When HfCl4 adsorbed on a full inhibitor layer of bis(dimethylamino)dimethylsilane (bound by SiMe2(NMe2)2 → SiC4H12N* + C2H6N*; 1.3 per nm²), less one molecule per cell, on bare TaN(100) (cubic, distorted) (1.54 nm² cell, gas at 10 Pa) is calculated with transition-state theory on r²SCAN+rVV10 (remark: not checked against measurements; its electronic state is in doubt; the ideal slab's distortion is peculiar to this cell; with estimated vibrations), the log10(equilibrium coverage) of the molecularly adsorbed species at 250 °C, as a fraction of sites and with reactions neglected is 0.0.

We ran transition-state theory on HSE06-D3(BJ)//r²SCAN+rVV10 on the reaction O-H* + GaMe3 → O-GaMe2* + CH4 (GaMe3 = trimethylgallium) at a full inhibitor layer of (dimethylamino)trimethylsilane (bound by SiMe3(NMe2) + H* → SiC3H9* + C2H7N; 2.8 per nm²), less one molecule per cell, on amorphous SiO2 with 4.1 OH per nm² (1.45 nm² cell, gas at 10 Pa) (remark: not checked against measurements; one patch of a glass that a learned potential made; the slab has a lower form; with estimated vibrations) and found that its log10 of the net rate per site in s⁻¹ at 150 °C, ignoring competing reactions is -5.8, its log10 of the net rate per site in s⁻¹ at 250 °C, ignoring competing reactions is -5.0 and its log10 of the net rate per site in s⁻¹ at 350 °C, ignoring competing reactions is -4.5.

When tricarbonyl(trimethylenemethane)ruthenium adsorbed on a full inhibitor layer of pentanenitrile (bound by BuCN → C5H8N* + ½ H2; 2.8 per nm²), less one molecule per cell, on bare TiN(100) (1.78 nm² cell) is calculated with r²SCAN+rVV10 (remark: not checked against measurements), the molecular adsorption energy (negative if bound) is -1.39 eV.

We ran optB88-vdW//r²SCAN+rVV10 on tetrakis(dimethylamido)hafnium adsorbed on a full inhibitor layer of butyltrihydroxysilane (bound by Si(nBu)(OH)3 → SiC4H11O3* + ½ H2; 5.4 per nm²) on bare W(110) (1.48 nm² cell) (remark: not checked against measurements) and found that its molecular adsorption energy (negative if bound) is -0.77 eV.

When the reaction [C6H6N]* + MoO2Cl2 → Cl* + [C6H6N]MoO2Cl at a full inhibitor layer of aniline (bound by aniline + NH2* → C6H6N* + NH3; 3.8 per nm²), less one molecule per cell, on aminated m-HfO2(001) slab carrying bridge-bonded NH2 (3.8 nm⁻²) and bridge-bonded OH (3.8 nm⁻²) (1.06 nm² cell, gas at 10 Pa) is calculated with transition-state theory on optB88-vdW//r²SCAN+rVV10 (remark: not checked against measurements; in the adsorbed product the ligand only bridges to the surface; no saddle was found; the products lie above the transition state; the slab has a lower form; with estimated vibrations), the log10 of the net rate per site in s⁻¹ at 250 °C, ignoring competing reactions is 0.2, the log10 of the net rate per site in s⁻¹ at 400 °C, ignoring competing reactions is 1.3 and the log10 of the net rate per site in s⁻¹ at 550 °C, ignoring competing reactions is 1.9.

We ran transition-state theory on rev-vdW-DF2//r²SCAN+rVV10 (no better than guessing on published processes) on the initial uptake of tricarbonyl(2,3-dimethylbutadiene)ruthenium with no inhibitor on bare Ru(0001) versus chlorinated monoclinic HfO2(-111), with 2.3 terminal Cl and 6.9 bridging Cl per nm² (precursor at 10 Pa) (remark: this method missed its lab check on sticking probabilities; first steps on ideal surfaces, not a film's selectivity; this approach missed its lab check on selectivity; uptake on Ru(0001) may be too high) and found that its common logarithm of the uptake-rate ratio Ru(0001)/chlorinated HfO2 at 150 °C is 19.1, its common logarithm of the uptake-rate ratio Ru(0001)/chlorinated HfO2 at 250 °C is 16.2 and its common logarithm of the uptake-rate ratio Ru(0001)/chlorinated HfO2 at 350 °C is 14.3.

When H2 adsorbed on amorphous Ta2O5 with 4.7 OH per nm², carrying the product of O-H* + Mo(NMe2)4 → O-Mo(NMe2)3* + HNMe2 (with further changes of bonds) (1.27 nm² cell) is calculated with transition-state theory on rev-vdW-DF2//r²SCAN+rVV10 (remark: not checked against measurements; one patch of a glass that a learned potential made; the precursor's own reaction is doubtful; the slab has a lower form), the E_a(molecular desorption, 250 °C) in the Arrhenius rate law is 0.05 eV, the log10 k_des (k_des in s⁻¹) for desorption of the intact molecule at 150 °C is 12.8, the log10 k_des (k_des in s⁻¹) for desorption of the intact molecule at 250 °C is 13.0, the log10 k_des (k_des in s⁻¹) for desorption of the intact molecule at 350 °C is 13.0 and the log10 k_des (k_des in s⁻¹) for desorption of the intact molecule at 450 °C is 13.1.

When bis(ethylcyclopentadienyl)ruthenium adsorbed on a full inhibitor layer of bis(dimethylamino)dimethylsilane (bound by SiMe2(NMe2)2 + H* → SiC4H12N* + C2H7N; 1.9 per nm²) on model Ru native oxide: disordered RuO2 overlayer on Ru(0001), 3.8 OH per nm² (1.57 nm² cell) is calculated with transition-state theory on optB88-vdW//r²SCAN+rVV10 (remark: not checked against measurements; its electronic state is in doubt; one patch of a glass that a learned potential made; with estimated vibrations), the E_a(molecular desorption, 250 °C) in the Arrhenius rate law is 0.89 eV, the log10 k_des (k_des in s⁻¹) for desorption of the intact molecule at 150 °C is 7.6, the log10 k_des (k_des in s⁻¹) for desorption of the intact molecule at 250 °C is 9.7 and the log10 k_des (k_des in s⁻¹) for desorption of the intact molecule at 350 °C is 11.0.

We ran transition-state theory on rev-vdW-DF2//r²SCAN+rVV10 on the reaction N-H* + Ir(MeCp)(chd) → N-Ir(chd)* + MeCpH (Ir(MeCp)(chd) = (1,3-cyclohexadiene)(methylcyclopentadienyl)iridium) on NH2/NH-terminated amorphous Si3N4 (4.3 NH2/nm², 4.3 NH/nm²) (1.16 nm² cell, gas at 10 Pa) (remark: this method missed its lab check on sticking probabilities; a higher saddle may lie on the way; its edge-sharing tetrahedra may be unusually reactive; one patch of a glass that a learned potential made; the slab has a lower form) and found that its activation energy for reaction out of the adsorbed state from the Arrhenius equation at 250 °C is 1.63 eV, its base-10 logarithm of the unimolecular rate constant from the adsorbed state in s⁻¹ at 250 °C is -3.7 and its log10 of the fraction of impinging molecules that react at 250 °C is -15.0.

We ran transition-state theory on r²SCAN+rVV10 on H2 adsorbed on amorphous MoO3 with 4.1 OH per nm² (a model of molybdenum's native oxide), carrying the product of O-H* + Ru(EtCp)(NC4H4) → O-Ru(EtCp)* + pyrrole (1.46 nm² cell) (remark: not checked against measurements; one patch of a glass that a learned potential made; the precursor's own reaction is doubtful) and found that its E_a(molecular desorption, 250 °C) in the Arrhenius rate law is 0.00 eV, its log10 of the prefactor of molecular desorption in s⁻¹ at 250 °C is 12.6, its log10 k_des (k_des in s⁻¹) for desorption of the intact molecule at 150 °C is 12.6, its log10 k_des (k_des in s⁻¹) for desorption of the intact molecule at 250 °C is 12.6, its log10 k_des (k_des in s⁻¹) for desorption of the intact molecule at 350 °C is 12.6 and its log10 k_des (k_des in s⁻¹) for desorption of the intact molecule at 450 °C is 12.5.

We ran transition-state theory on r²SCAN+rVV10 on the reaction [C4H9S]* + Mo(CO)6 → [C4H9S]Mo(CO)5* + CO at a full inhibitor layer of butanethiol (bound by BuSH → C4H9S* + ½ H2; 5.9 per nm²) on bare molybdenum(110) (1.54 nm² cell, gas at 10 Pa) (remark: not checked against measurements; a structure isn't fully relaxed; from a constrained structure, not a true saddle; with estimated vibrations) and found that its base-10 logarithm of the unimolecular rate constant from the adsorbed state in s⁻¹ at 250 °C is -35.9.

We ran rev-vdW-DF2//r²SCAN+rVV10 on the reaction O-[C3H9Si]* + HfCl4 → O-HfCl3* + [C3H9Si]Cl at a full inhibitor layer of (dimethylamino)trimethylsilane (bound by SiMe3(NMe2) + H* → SiC3H9* + C2H7N; 2.8 per nm²) on (0001) facet of wurtzite-type ZnO bearing 5.6 bridging hydroxyl (OH) groups per square nanometer (1.44 nm² cell) (remark: not checked against measurements; the polar slab has an unscreened field) and found that its overall energy change of reaction from isolated reactants to isolated products is -1.40 eV.

We ran transition-state theory on rev-vdW-DF2//r²SCAN+rVV10 on the reaction Mo(CO)2(NO)* + H2 → MoH(CO)2(NO)* + H* (with that H on an atom that held the fragment) on hydroxylated monoclinic ZrO2(-111), with 4.5 bridging OH per nm², carrying the product of O-H* + Mo(MeCp)(CO)2(NO) → O-Mo(CO)2(NO)* + MeCpH (1.33 nm² cell, gas at 10 Pa) (remark: not checked against measurements; the product can fall back, so it assumes a further step that takes 1 s; the reference surface relaxed to a lower form) and found that its log10 of the net rate per site in s⁻¹ at 150 °C, ignoring competing reactions is -4.2, its log10 of the net rate per site in s⁻¹ at 250 °C, ignoring competing reactions is -5.0, its log10 of the net rate per site in s⁻¹ at 350 °C, ignoring competing reactions is -5.8 and its log10 of the net rate per site in s⁻¹ at 450 °C, ignoring competing reactions is -6.5.

When (ethylcyclopentadienyl)(pyrrolyl)ruthenium adsorbed on a full inhibitor layer of butanethiol (bound by BuSH → C4H9S* + ½ H2; 6.1 per nm²) on bare copper(111) (1.48 nm² cell, gas at 10 Pa) is calculated with transition-state theory on rev-vdW-DF2//r²SCAN+rVV10 (remark: not checked against measurements; with estimated vibrations), the log10(equilibrium coverage) of the molecularly adsorbed species at 250 °C, as a fraction of sites and with reactions neglected is -11.3.

We ran transition-state theory on optB88-vdW//r²SCAN+rVV10 on the reaction O-[C3H9Si]* + HfCl4 → O-HfCl3* + [C3H9Si]Cl at a full inhibitor layer of (dimethylamino)trimethylsilane (bound by SiMe3(NMe2) + H* → SiC3H9* + C2H7N; 3.4 per nm²), less one molecule per cell, on amorphous InGaZnO4 film surface with an areal OH density of 6.9/nm² (1.16 nm² cell, gas at 10 Pa) (remark: not checked against measurements; one patch of a glass that a learned potential made; the slab has a lower form; with estimated vibrations) and found that its base-10 logarithm of the unimolecular rate constant from the adsorbed state in s⁻¹ at 250 °C is 0.4.

We ran r²SCAN+rVV10 on dicarbonyl(cyclopentadienyl)cobalt adsorbed on a full inhibitor layer of butanethiol (bound by BuSH → C4H9S* + ½ H2; 6.1 per nm²) on bare cobalt(0001) (1.47 nm² cell) (remark: not checked against measurements) and found that its molecular adsorption energy (negative if bound) is -0.36 eV.

We ran transition-state theory on rev-vdW-DF2//r²SCAN+rVV10 (no better than guessing on published processes) on the initial uptake of bis(ethylbenzene)molybdenum with no inhibitor on bare Mo(110) versus α-cristobalite SiO2(101) with 4.9 single silanols per nm² (precursor at 10 Pa) (remark: this method missed its lab check on sticking probabilities; first steps on ideal surfaces, not a film's selectivity; the limits are for a further step that takes 1 s or no time; this approach missed its lab check on selectivity; uptake on Mo(110) may be too high; uptake on hydroxylated cristobalite may be too low) and found that its lower limit of log10 of the uptake rate on Mo(110) over that on hydroxylated cristobalite (150 °C) is 12.7, its lower limit of log10 of the uptake rate on Mo(110) over that on hydroxylated cristobalite (250 °C) is 11.4, its lower limit of log10 of the uptake rate on Mo(110) over that on hydroxylated cristobalite (350 °C) is 10.6, its upper limit of log10 of the uptake rate on Mo(110) over that on hydroxylated cristobalite (150 °C) is 15.1, its upper limit of log10 of the uptake rate on Mo(110) over that on hydroxylated cristobalite (250 °C) is 15.9 and its upper limit of log10 of the uptake rate on Mo(110) over that on hydroxylated cristobalite (350 °C) is 16.5.

We ran transition-state theory on HSE06-D3(BJ)//r²SCAN+rVV10 on the reaction O-H* + Hf(NMe2)4 → O-Hf(NMe2)3* + HNMe2 (Hf(NMe2)4 = tetrakis(dimethylamido)hafnium) at a full inhibitor layer of (dimethylamino)trimethylsilane (bound by SiMe3(NMe2) + H* → SiC3H9* + C2H7N; 2.5 per nm²), less one molecule per cell, on amorphous Si2N2O slab bearing NH2 (1.7 nm⁻²), OH (3.4 nm⁻²) and NH (3.4 nm⁻²) (1.18 nm² cell, gas at 10 Pa) (remark: not checked against measurements; its edge-sharing tetrahedra may be unusually reactive; one patch of a glass that a learned potential made; the slab has a lower form; with estimated vibrations) and found that its activation energy for reaction out of the adsorbed state from the Arrhenius equation at 250 °C is 0.60 eV, its base-10 logarithm of the unimolecular rate constant from the adsorbed state in s⁻¹ at 250 °C is 2.7, its log10 k_r (reverse reaction, k_r in s⁻¹) at 250 °C is 6.5 and its log10 of the fraction of impinging molecules that react at 250 °C is -8.6.

We ran rev-vdW-DF2//r²SCAN+rVV10 on the reaction C4H9S* → C4H8 + SH* at a full inhibitor layer of butanethiol (bound by BuSH → C4H9S* + ½ H2; 7.0 per nm²) on bare rhodium(111) (0.99 nm² cell) (remark: r2SCAN+rVV10 missed its lab check on layers' densities and losses; a higher saddle may lie on the way; a lower path may exist; its electronic state is in doubt; r2SCAN+rVV10's magnetism here may be an artefact) and found that its activation barrier is 2.28 eV.

When tetrakis(dimethylamido)hafnium adsorbed on a full inhibitor layer of acetylacetone (enol) (bound by Hacac + OH* → C5H7O2* + H2O; 2.8 per nm²), less one molecule per cell, on OH-covered wurtzite CoO(0001) (5.7 bridging OH/nm²) as a model for the native oxide on Co (1.40 nm² cell) is calculated with rev-vdW-DF2//r²SCAN+rVV10 (remark: not checked against measurements; it binds more strongly between the inhibitors; this method nearly closes the oxide's gap), the molecular adsorption energy (negative if bound) is -0.68 eV.

We ran rev-vdW-DF2//r²SCAN+rVV10 on dicobalt hexacarbonyl tert-butylacetylene adsorbed on a full inhibitor layer of aniline (bound by aniline → C6H6N* + ½ H2; 1.9 per nm²) on bare ruthenium(0001) (1.57 nm² cell) (remark: not checked against measurements) and found that its molecular adsorption energy (negative if bound) is -0.96 eV.

When the reaction MoH2(PhEt)* + H2 → MoH3(PhEt·H)* on Si(100)-(2×1), with one H on each dimer atom, carrying the product of Mo(PhEt)2 → Mo(PhEt)* + PhEt (with further changes of bonds) (1.18 nm² cell, gas at 10 Pa) is calculated with transition-state theory on rev-vdW-DF2//r²SCAN+rVV10 (remark: not checked against measurements; a lower path may exist; the precursor's own reaction is doubtful; the product can fall back, so it assumes a further step that takes 1 s), the log10 of the net rate per site in s⁻¹ at 150 °C, ignoring competing reactions is -17.4, the log10 of the net rate per site in s⁻¹ at 250 °C, ignoring competing reactions is -16.1, the log10 of the net rate per site in s⁻¹ at 350 °C, ignoring competing reactions is -15.3 and the log10 of the net rate per site in s⁻¹ at 450 °C, ignoring competing reactions is -14.6.

We ran transition-state theory on optB88-vdW//r²SCAN+rVV10 on the reaction Ru(tmm)(CO)3 → Ru(tmm)(CO)2* + CO (Ru(tmm)(CO)3 = tricarbonyl(trimethylenemethane)ruthenium) on germanium (100) surface, 2×1 dimer reconstruction, with one hydrogen atom on each dimer atom (1.28 nm² cell, gas at 10 Pa) (remark: r2SCAN+rVV10 missed its lab check on sticking probabilities; with estimated vibrations) and found that its log10 of the net rate per site in s⁻¹ at 150 °C, ignoring competing reactions is -11.4, its log10 of the net rate per site in s⁻¹ at 250 °C, ignoring competing reactions is -9.1, its log10 of the net rate per site in s⁻¹ at 350 °C, ignoring competing reactions is -7.5 and its log10 of the net rate per site in s⁻¹ at 450 °C, ignoring competing reactions is -6.3.

When tetrakis(dimethylamido)hafnium adsorbed on a full inhibitor layer of aniline (bound by aniline → aniline*; 0.9 per nm²) on Al2O3 (amorphous, 7.2 surface F per nm²) (1.11 nm² cell) is calculated with r²SCAN+rVV10 (remark: not checked against measurements; one patch of a glass that a learned potential made; the slab has a lower form), the molecular adsorption energy (negative if bound) is -1.61 eV.

We ran transition-state theory on ωB97M-V//r²SCAN+rVV10 on the reaction Si-H* + SiH3Cl → Si-SiH3* + HCl on H/Si0.5Ge0.5(100)-(2×1) (two H per dimer, one on each atom) (1.22 nm² cell, gas at 10 Pa) (remark: r2SCAN+rVV10 missed its lab check on sticking probabilities; one random arrangement of the alloy; with estimated vibrations) and found that its base-10 logarithm of the unimolecular rate constant from the adsorbed state in s⁻¹ at 250 °C is -6.0.

When the reaction [C4H9S]* + HfCl4 → Cl* + [C4H9S]HfCl3 at a full inhibitor layer of butanethiol (bound by BuSH + OH* → C4H9S* + H2O; 5.8 per nm²) on hydroxylated hexagonal La2O3(0001), with 10.0 OH per nm² (1.20 nm² cell, gas at 10 Pa) is calculated with transition-state theory on ωB97M-V//r²SCAN+rVV10 (remark: not checked against measurements; a higher saddle may lie on the way; from a constrained structure, not a true saddle; other bonds change too; the slab has a lower form; the surface has many forms, and lower ones may exist; with estimated vibrations), the base-10 logarithm of the unimolecular rate constant from the adsorbed state in s⁻¹ at 250 °C is -8.8.